Relaxed structures from a DFT study of W substituting for Al at the coincidence interface of Al3Sc(111) with N-terminated wurtzite AlN(000-1)

They can include metastable forms and reference structures, such as a clean host or a free molecule. Learned potentials proposed many of the starting structures, and made any amorphous part.

A slab (Al132N52Sc27W, net moment 6.4 μB), relaxed in r2SCAN with the first 42 atoms held:
212
Lattice="11.5584 0 0 -5.7792 10.0099 0 0 0 37.7" pbc="T T F"
N 8.093 0.797 13.529
N -0.288 1.554 13.53
Al 9.463 2.091 13.466
N 9.018 3.924 13.533
N 5.02 0.044 13.587
N 2.839 2.342 13.647
N 5.932 3.157 13.574
N 0.586 4.606 13.583
N 3.678 5.422 13.57
N 6.767 6.238 13.65
N -1.651 6.96 13.588
N 1.432 7.695 13.643
N 4.521 8.515 13.576
N -3.883 9.276 13.588
Al 3.24 0.523 14.183
Al 6.345 1.363 14.18
Al 1.031 2.829 14.208
Al 4.173 3.673 14.19
Al 7.252 4.425 14.202
Al -1.172 5.153 14.186
Al 1.919 5.875 14.188
Al 4.947 6.727 14.184
Al -3.413 7.491 14.183
Al -0.34 8.261 14.179
Al 2.761 9.023 14.195
Al 5.872 9.765 14.184
Al -2.12 7.066 16.731
Al -3.563 9.593 16.725
Al -0.656 9.577 16.728
Al 6.552 2.018 16.8
Al 0.74 2.106 16.828
Sc 3.612 2.074 16.824
Al 5.075 4.538 16.765
Al 7.989 4.525 16.83
Al -0.712 4.599 16.801
Al 2.209 4.629 16.763
Sc 6.587 7.032 16.822
Sc 0.801 7.121 16.827
Al 3.72 7.064 16.758
Al 2.271 9.589 16.826
Al 5.16 9.605 16.795
Sc 9.444 2.069 16.915
N 3.24 0.551 6.542
N 4.124 3.631 6.534
N 1.892 5.927 6.54
N 5.008 6.716 6.501
N -3.432 7.481 6.542
N -0.328 8.248 6.52
N 6.351 1.312 6.553
N 0.998 2.846 6.589
N 7.237 4.399 6.554
N -1.214 5.17 6.566
N 2.786 9.017 6.559
N 5.895 9.795 6.615
Al 5.07 0.016 6.835
N 9.461 2.089 6.814
Al 0.519 4.604 6.849
Al -1.601 6.952 6.842
Al 4.616 8.488 6.845
Al 8.087 0.833 6.873
Al -0.296 1.562 6.859
Al 2.733 2.362 6.863
Al 5.918 3.053 6.857
Al 9.06 3.909 6.875
Al 3.721 5.473 6.853
Al 6.728 6.217 6.851
Al 1.393 7.744 6.859
Al -3.928 9.295 6.878
N 4.982 0.037 8.81
Al 9.452 2.083 8.832
N 2.843 2.329 8.798
N 5.895 3.166 8.797
N 0.59 4.684 8.816
N 3.657 5.402 8.799
N 6.806 6.215 8.793
N -1.682 6.985 8.814
N 1.465 7.715 8.797
N 4.523 8.494 8.816
N -3.842 9.263 8.815
N 8.104 0.756 8.888
N 8.976 3.917 8.888
N -0.307 1.581 8.965
Al 6.319 1.326 9.183
Al 1.042 2.874 9.186
Al -1.202 5.192 9.195
Al 5 6.709 9.203
Al -0.334 8.254 9.205
Al 5.893 9.766 9.172
Al 3.244 0.541 9.295
Al 4.126 3.63 9.287
Al 7.218 4.434 9.29
Al 1.899 5.936 9.291
Al -3.424 7.479 9.296
Al 2.779 8.988 9.296
N 6.309 1.343 11.149
N 3.227 0.55 11.217
N 1.07 2.87 11.162
N 4.128 3.632 11.203
N 7.208 4.442 11.202
N -1.182 5.19 11.159
N 1.904 5.939 11.209
N 5.007 6.704 11.169
N -3.436 7.474 11.218
N -0.317 8.253 11.179
N 2.762 8.981 11.21
N 5.908 9.738 11.151
Al 8.073 0.78 11.544
Al -0.274 1.557 11.46
N 9.448 2.096 11.456
Al 5.015 0.04 11.64
Al 9.009 3.947 11.551
Al 0.578 4.636 11.643
Al -1.644 6.965 11.643
Al 4.556 8.501 11.639
Al 2.809 2.349 11.678
Al 5.908 3.13 11.657
Al 3.682 5.429 11.652
Al 6.768 6.224 11.681
Al 1.436 7.714 11.679
Al -3.891 9.273 11.656
Al 5.12 2.895 19.149
Sc 0.804 0.43 19.224
Al 3.675 0.389 19.168
Sc 6.566 0.367 19.22
Al 9.47 0.386 19.205
Al -0.664 2.932 19.209
Al 2.206 2.934 19.172
Al 7.978 2.896 19.204
Sc -2.148 5.42 19.222
Al 0.765 5.407 19.152
Sc 3.67 5.41 19.224
Al 6.543 5.382 19.17
Al -3.548 7.926 19.17
Al -0.683 7.911 19.169
Al 2.257 7.911 19.172
Al 5.121 7.924 19.151
Al 5.114 1.232 21.548
Al -0.658 1.24 21.571
Al 2.223 1.244 21.56
Al 8.005 1.234 21.566
Al -2.116 3.747 21.567
Al 3.668 3.744 21.554
Sc 6.55 3.732 21.552
Sc 0.781 3.751 21.557
Al -3.559 6.241 21.561
Al -0.674 6.244 21.556
Al 2.233 6.243 21.557
Al 5.118 6.24 21.561
Al -4.997 8.748 21.561
Sc -2.11 8.748 21.551
Al 0.785 8.742 21.557
Sc 3.677 8.743 21.558
Al 0.777 2.08 23.935
Sc 3.675 2.075 23.904
Al 6.568 2.08 23.936
Sc 9.454 2.075 23.942
Al -0.668 4.57 23.931
Al 2.242 4.583 23.914
Al 5.12 4.577 23.913
Al 8.003 4.567 23.931
Al -2.113 7.075 23.911
Sc 0.782 7.078 23.915
Al 3.682 7.062 23.912
Sc 6.566 7.071 23.935
Al -3.561 9.579 23.916
Al -0.659 9.584 23.913
Al 2.232 9.588 23.933
Al 5.108 9.581 23.935
Al 3.662 0.387 26.25
Al -0.678 7.917 26.245
Sc 0.777 0.396 26.282
Sc 6.574 0.42 26.278
Al 2.261 2.901 26.267
Al 5.139 2.934 26.269
Al 8.004 2.913 26.334
Sc -2.109 5.407 26.274
Al 0.785 5.415 26.267
Sc 3.679 5.411 26.293
Al 6.569 5.377 26.312
Al -3.549 7.902 26.32
Al 2.263 7.929 26.257
Al 5.125 7.891 26.289
Al 9.497 0.469 26.417
Al -0.701 2.853 26.404
Al 4.961 1.317 28.457
Al 0.798 8.609 28.457
Al 2.175 1.215 28.637
Sc 0.838 3.767 28.597
Al -0.656 6.236 28.628
Al -5.001 8.779 28.642
Al 8.274 1.334 28.74
Al -2.027 3.669 28.72
Al 3.677 3.773 28.7
Al -3.524 6.184 28.687
Al 2.263 6.239 28.681
Al 5.124 6.219 28.694
Sc 3.662 8.728 28.676
Sc -2.027 8.75 28.686
W -0.586 1.227 28.797
Sc 6.532 3.689 28.785
Al 6.377 0.33 30.413
Al 0.901 2.016 30.913
Sc 3.842 1.996 30.944
Al -0.498 4.703 30.947
Sc 0.772 7.275 30.937
Al 5.224 9.595 30.885
Al -2.131 6.845 30.961
Sc 6.566 6.988 31.008
Al -3.674 9.564 31.013
Al 2.234 4.556 31.131
Al 4.92 4.637 31.137
Al 3.689 7.002 31.052

A slab (Al132N52Sc27W, net moment 6.4 μB), relaxed in r2SCAN with the first 42 atoms held:
212
Lattice="11.5584 0 0 -5.7792 10.0099 0 0 0 37.7" pbc="T T F"
N 8.093 0.797 13.529
N -0.288 1.554 13.53
Al 9.463 2.091 13.466
N 9.018 3.924 13.533
N 5.02 0.044 13.587
N 2.839 2.342 13.647
N 5.932 3.157 13.574
N 0.586 4.606 13.583
N 3.678 5.422 13.57
N 6.767 6.238 13.65
N -1.651 6.96 13.588
N 1.432 7.695 13.643
N 4.521 8.515 13.576
N -3.883 9.276 13.588
Al 3.24 0.523 14.183
Al 6.345 1.363 14.18
Al 1.031 2.829 14.208
Al 4.173 3.673 14.19
Al 7.252 4.425 14.202
Al -1.172 5.153 14.186
Al 1.919 5.875 14.188
Al 4.947 6.727 14.184
Al -3.413 7.491 14.183
Al -0.34 8.261 14.179
Al 2.761 9.023 14.195
Al 5.872 9.765 14.184
Al -2.12 7.066 16.731
Al -3.563 9.593 16.725
Al -0.656 9.577 16.728
Al 6.552 2.018 16.8
Al 0.74 2.106 16.828
Sc 3.612 2.074 16.824
Al 5.075 4.538 16.765
Al 7.989 4.525 16.83
Al -0.712 4.599 16.801
Al 2.209 4.629 16.763
Sc 6.587 7.032 16.822
Sc 0.801 7.121 16.827
Al 3.72 7.064 16.758
Al 2.271 9.589 16.826
Al 5.16 9.605 16.795
Sc 9.444 2.069 16.915
N 3.24 0.551 6.542
N 4.124 3.631 6.534
N 1.892 5.927 6.54
N 5.008 6.716 6.501
N -3.433 7.481 6.542
N -0.329 8.248 6.52
N 6.351 1.312 6.553
N 0.997 2.846 6.593
N 7.237 4.399 6.554
N -1.214 5.17 6.565
N 2.786 9.017 6.56
N 5.895 9.795 6.618
Al 5.07 0.016 6.836
N 9.461 2.09 6.815
Al 0.518 4.604 6.85
Al -1.602 6.952 6.843
Al 4.615 8.488 6.845
Al 8.087 0.833 6.874
Al -0.297 1.562 6.861
Al 2.733 2.362 6.864
Al 5.917 3.053 6.857
Al 9.06 3.909 6.875
Al 3.72 5.473 6.853
Al 6.728 6.217 6.851
Al 1.393 7.744 6.859
Al -3.929 9.295 6.878
N 4.981 0.037 8.81
Al 9.452 2.083 8.834
N 2.843 2.329 8.799
N 5.895 3.166 8.798
N 0.59 4.685 8.816
N 3.656 5.402 8.8
N 6.806 6.215 8.793
N -1.682 6.985 8.814
N 1.464 7.715 8.797
N 4.522 8.493 8.816
N -3.842 9.263 8.815
N 8.103 0.757 8.889
N 8.976 3.917 8.889
N -0.308 1.581 8.968
Al 6.318 1.326 9.183
Al 1.042 2.875 9.184
Al -1.202 5.192 9.195
Al 5 6.709 9.204
Al -0.335 8.254 9.206
Al 5.893 9.766 9.171
Al 3.244 0.541 9.296
Al 4.125 3.63 9.288
Al 7.218 4.434 9.29
Al 1.899 5.936 9.292
Al -3.424 7.479 9.296
Al 2.778 8.988 9.296
N 6.309 1.343 11.149
N 3.227 0.55 11.218
N 1.07 2.87 11.162
N 4.128 3.632 11.204
N 7.208 4.443 11.202
N -1.182 5.19 11.159
N 1.904 5.94 11.21
N 5.007 6.704 11.169
N -3.436 7.474 11.219
N -0.318 8.253 11.18
N 2.762 8.981 11.209
N 5.908 9.738 11.15
Al 8.073 0.78 11.544
Al -0.274 1.557 11.457
N 9.448 2.096 11.455
Al 5.014 0.04 11.64
Al 9.009 3.948 11.551
Al 0.577 4.636 11.643
Al -1.644 6.965 11.643
Al 4.556 8.501 11.639
Al 2.809 2.349 11.678
Al 5.908 3.13 11.656
Al 3.682 5.429 11.652
Al 6.768 6.224 11.681
Al 1.435 7.714 11.679
Al -3.892 9.273 11.657
Sc 0.805 0.427 19.22
Al 3.675 0.391 19.168
Sc 6.569 0.367 19.22
Al 9.471 0.384 19.204
Al -0.661 2.931 19.207
Al 2.208 2.931 19.174
Al 5.119 2.894 19.153
Al 7.974 2.897 19.207
Sc -2.148 5.419 19.224
Al 0.766 5.406 19.151
Sc 3.67 5.408 19.224
Al 6.543 5.381 19.174
Al -3.547 7.925 19.169
Al -0.683 7.912 19.166
Al 2.254 7.908 19.17
Al 5.122 7.923 19.151
Al 5.113 1.232 21.549
Sc -2.106 8.745 21.547
Sc 3.677 8.737 21.55
Al -0.652 1.238 21.571
Al 2.225 1.241 21.555
Al 8.005 1.232 21.571
Al -2.115 3.75 21.574
Al 3.666 3.741 21.557
Sc 6.544 3.733 21.564
Sc 0.784 3.752 21.557
Al -3.562 6.242 21.564
Al -0.671 6.244 21.553
Al 2.233 6.24 21.556
Al 5.118 6.239 21.563
Al -4.993 8.749 21.558
Al 0.786 8.741 21.552
Al 0.784 2.07 23.925
Sc 3.668 2.069 23.913
Al 6.559 2.08 23.943
Sc 9.453 2.075 23.942
Al -0.673 4.577 23.925
Al 2.228 4.568 23.936
Al 5.115 4.569 23.936
Al 8.007 4.578 23.928
Al -2.114 7.072 23.911
Sc 0.786 7.075 23.905
Al 3.679 7.072 23.909
Sc 6.56 7.073 23.942
Al -3.557 9.576 23.909
Al -0.658 9.584 23.913
Al 2.233 9.582 23.924
Al 5.118 9.578 23.918
Al 3.667 0.379 26.247
Al -0.682 7.922 26.237
Sc 0.784 0.393 26.273
Sc 6.569 0.419 26.275
Al 9.468 0.419 26.305
Al -0.673 2.902 26.312
Al 7.983 2.927 26.326
Sc -2.108 5.41 26.285
Al 0.78 5.437 26.269
Sc 3.677 5.43 26.289
Al 6.571 5.394 26.317
Al -3.54 7.911 26.302
Al 2.255 7.924 26.255
Al 5.125 7.92 26.321
Al 2.304 2.894 26.375
Al 5.077 2.951 26.356
Al 0.804 8.595 28.44
Al 4.933 1.375 28.466
Sc 0.772 3.766 28.598
Al -0.64 6.264 28.622
Al 2.255 1.29 28.663
Al 8.188 1.366 28.651
W 3.648 3.777 28.705
Al -3.563 6.225 28.681
Al 2.281 6.207 28.681
Al 5.081 6.198 28.706
Al -4.971 8.771 28.669
Sc -2.042 8.764 28.679
Sc 3.656 8.791 28.662
Al -0.626 1.246 28.794
Sc 6.534 3.706 28.829
Al -2.08 3.768 28.792
Al 6.441 0.33 30.381
Al -2.128 6.82 30.939
Sc 0.766 7.31 30.934
Sc 3.895 2.048 30.958
Al 0.908 2.064 31.031
Al 2.252 4.623 31.006
Al -0.456 4.711 30.995
Al 4.933 4.719 31.034
Al 3.72 7.079 30.997
Sc 6.596 7.059 31.027
Al -3.628 9.633 31.029
Al 5.254 9.604 30.975

A slab (Al132N52Sc27W, net moment 6.4 μB), relaxed in r2SCAN with the first 42 atoms held:
212
Lattice="11.5584 0 0 -5.7792 10.0099 0 0 0 37.7" pbc="T T F"
N 8.093 0.797 13.529
N -0.288 1.554 13.53
Al 9.463 2.091 13.466
N 9.018 3.924 13.533
N 5.02 0.044 13.587
N 2.839 2.342 13.647
N 5.932 3.157 13.574
N 0.586 4.606 13.583
N 3.678 5.422 13.57
N 6.767 6.238 13.65
N -1.651 6.96 13.588
N 1.432 7.695 13.643
N 4.521 8.515 13.576
N -3.883 9.276 13.588
Al 3.24 0.523 14.183
Al 6.345 1.363 14.18
Al 1.031 2.829 14.208
Al 4.173 3.673 14.19
Al 7.252 4.425 14.202
Al -1.172 5.153 14.186
Al 1.919 5.875 14.188
Al 4.947 6.727 14.184
Al -3.413 7.491 14.183
Al -0.34 8.261 14.179
Al 2.761 9.023 14.195
Al 5.872 9.765 14.184
Al -2.12 7.066 16.731
Al -3.563 9.593 16.725
Al -0.656 9.577 16.728
Al 6.552 2.018 16.8
Al 0.74 2.106 16.828
Sc 3.612 2.074 16.824
Al 5.075 4.538 16.765
Al 7.989 4.525 16.83
Al -0.712 4.599 16.801
Al 2.209 4.629 16.763
Sc 6.587 7.032 16.822
Sc 0.801 7.121 16.827
Al 3.72 7.064 16.758
Al 2.271 9.589 16.826
Al 5.16 9.605 16.795
Sc 9.444 2.069 16.915
N 3.24 0.551 6.542
N 4.124 3.631 6.534
N 1.892 5.927 6.54
N 5.008 6.716 6.501
N -3.433 7.481 6.542
N -0.328 8.248 6.52
N 6.351 1.312 6.553
N 0.997 2.846 6.59
N 7.237 4.399 6.554
N -1.214 5.17 6.566
N 2.786 9.017 6.56
N 5.895 9.795 6.615
Al 5.07 0.016 6.836
N 9.461 2.089 6.814
Al 0.519 4.604 6.85
Al -1.601 6.952 6.843
Al 4.616 8.488 6.845
Al 8.087 0.833 6.874
Al -0.296 1.562 6.86
Al 2.733 2.363 6.863
Al 5.917 3.054 6.857
Al 9.06 3.909 6.875
Al 3.72 5.473 6.853
Al 6.728 6.217 6.851
Al 1.393 7.744 6.859
Al -3.929 9.295 6.878
N 4.981 0.037 8.81
Al 9.452 2.083 8.834
N 2.843 2.329 8.798
N 5.895 3.166 8.797
N 0.59 4.684 8.816
N 3.657 5.402 8.799
N 6.806 6.215 8.793
N -1.682 6.985 8.815
N 1.465 7.715 8.797
N 4.523 8.494 8.816
N -3.842 9.263 8.815
N 8.104 0.757 8.889
N 8.976 3.917 8.889
N -0.308 1.581 8.966
Al 6.318 1.326 9.183
Al 1.042 2.874 9.185
Al -1.202 5.192 9.195
Al 5 6.709 9.203
Al -0.334 8.254 9.205
Al 5.893 9.766 9.172
Al 3.244 0.541 9.295
Al 4.125 3.63 9.287
Al 7.218 4.434 9.29
Al 1.899 5.936 9.291
Al -3.424 7.479 9.295
Al 2.779 8.988 9.296
N 6.309 1.343 11.149
N 3.227 0.55 11.217
N 1.07 2.87 11.162
N 4.128 3.632 11.203
N 7.208 4.443 11.202
N -1.182 5.19 11.159
N 1.904 5.939 11.21
N 5.007 6.704 11.169
N -3.436 7.475 11.218
N -0.318 8.253 11.18
N 2.762 8.981 11.21
N 5.908 9.738 11.151
Al 8.073 0.78 11.544
Al -0.273 1.557 11.46
N 9.448 2.096 11.455
Al 5.014 0.041 11.64
Al 9.009 3.948 11.551
Al 0.578 4.636 11.643
Al -1.644 6.965 11.642
Al 4.556 8.501 11.639
Al 2.809 2.349 11.679
Al 5.908 3.131 11.657
Al 3.682 5.429 11.652
Al 6.768 6.224 11.681
Al 1.435 7.714 11.678
Al -3.891 9.273 11.657
Al 5.121 7.923 19.15
Sc 0.806 0.428 19.222
Al 3.676 0.387 19.17
Sc 6.567 0.369 19.222
Al 9.471 0.384 19.202
Al -0.661 2.932 19.205
Al 2.207 2.933 19.172
Al 5.118 2.895 19.153
Al 7.975 2.897 19.204
Sc -2.147 5.419 19.224
Al 0.766 5.41 19.152
Sc 3.67 5.409 19.222
Al 6.543 5.383 19.173
Al -3.547 7.926 19.172
Al -0.682 7.912 19.17
Al 2.255 7.91 19.169
Al -0.654 1.238 21.567
Al 2.224 1.24 21.561
Al 5.113 1.231 21.558
Al 8.002 1.232 21.569
Al -2.115 3.749 21.57
Al 3.666 3.745 21.56
Sc 6.549 3.732 21.556
Sc 0.78 3.755 21.552
Al -3.563 6.243 21.562
Al -0.669 6.247 21.552
Al 2.235 6.242 21.554
Al 5.115 6.239 21.559
Al -4.993 8.747 21.559
Sc -2.104 8.743 21.56
Al 0.784 8.742 21.554
Sc 3.675 8.741 21.552
Al 0.781 2.062 23.912
Sc 3.67 2.07 23.921
Al 6.562 2.081 23.945
Sc 9.451 2.076 23.93
Al -0.654 4.574 23.937
Al 2.223 4.581 23.923
Al 5.111 4.577 23.917
Al 7.993 4.57 23.923
Al -2.109 7.084 23.93
Sc 0.785 7.08 23.902
Al 3.676 7.073 23.913
Sc 6.561 7.072 23.94
Al -3.563 9.578 23.911
Al -0.663 9.576 23.941
Al 2.224 9.585 23.933
Al 5.117 9.579 23.917
Sc 0.775 0.397 26.27
Al 3.663 0.355 26.27
Sc 6.575 0.415 26.31
Al 9.462 0.414 26.302
Al -0.69 2.889 26.305
Al 2.231 2.897 26.271
Al 5.122 2.928 26.284
Al 7.995 2.917 26.332
Sc -2.126 5.396 26.263
Sc 3.667 5.412 26.282
Al 6.551 5.384 26.324
Al -3.555 7.914 26.315
Al -0.687 7.856 26.34
Al 2.241 7.918 26.257
Al 5.109 7.914 26.302
Al 0.744 5.473 26.35
Al 4.947 1.32 28.471
Al 0.727 8.508 28.458
Sc 0.822 3.727 28.57
Al -3.56 6.227 28.635
Sc 3.621 8.767 28.646
Al 2.168 1.206 28.686
Al 8.214 1.417 28.699
Al 3.656 3.803 28.701
W -0.692 6.202 28.665
Al 2.147 6.238 28.659
Al 5.075 6.227 28.68
Al -5.003 8.745 28.668
Al -0.658 1.247 28.761
Sc 6.504 3.696 28.808
Al -2.06 3.805 28.759
Sc -2.078 8.757 28.819
Al 6.455 0.336 30.362
Sc 3.787 1.991 30.943
Al -2.228 6.495 30.863
Sc 0.66 7.195 30.935
Al 5.177 9.579 30.949
Al 0.767 2.07 31.033
Al -0.453 4.556 31.015
Al 3.641 7.011 30.97
Sc 6.522 7.02 31.028
Al 4.903 4.641 31.125
Al -3.753 9.657 31.142
Al 2.229 4.589 31.154
